r2SCAN+rVV10//rev-vdW-DF2 gives the reaction Ni(Me-amd)2* + H* → Ni(Me-amd)* + HMe-amd* on Ni-terminated δ-Ni2Si(100) (axes b < a < c) (HMe-amd: N,N'-dimethylacetamidine, Me-amd: N,N'-dimethylacetamidinate) (remark: the same calculation in rev-vdW-DF2 missed its lab check; the saddle is only one stage's, and another may be higher; the barrier may be far too high, as the path may not begin at the reactant's lowest pose; DFT didn't follow the whole path) a ΔE‡ from the separately adsorbed reactants of 0.89 eV.
ωB97X-D3(BJ) gives gaseous Sn(NEtMe)4⁻ (doublet, anion of: tetrakis(ethylmethylamido)tin) a q_Hirshfeld(Sn) of 0.46 e, a least positive Hirshfeld charge on one ethylmethylamido ligand of -0.39 e, a most positive Hirshfeld charge on one ethylmethylamido ligand of -0.35 e, a Sn Hirshfeld spin population of 0.48, a lowest Hirshfeld spin population on one ethylmethylamido ligand of 0.02 and a highest Hirshfeld spin population on one ethylmethylamido ligand of 0.25.
r2SCAN on r2SCAN+rVV10 geometries predicts that the reaction Zr-O + NH3 → Zr-NH2 + H-O of one molecule with one Zr-O bond in amorphous-phase ZrO2 (one bond chosen as representative, 2.02 Å long, coordination 7 O at the attacked Zr and 3 Zr at the leaving O, angles to the bond at that O 107° and 145°) (remark: not checked against measurements; a learned potential made the glass; other bonds change too; the search is unsure in glasses with a metal) has an energy of the pre-reaction complex relative to the gas-phase molecule and the bare glass of 2.20 eV.
RPBE on rescaled r2SCAN geometries gives a free-standing 0.31 nm thick (111) film of NiSi2 (space group Fm-3m) (3 atomic layers, both faces Si-terminated and cut 0.78 Å above the next Ni layer, 300 K, current along [1-21]) (remark: not checked against measurements) a Sharvin conductance per unit width of 4.18 G₀/nm, an area-normalized ballistic conductance of 1.03 ×10¹⁵ S/m², a ballistic conductance per unit area relative to bulk of 1.65 and a conductivity normalised by its bulk value at the same constant τ of 1.60.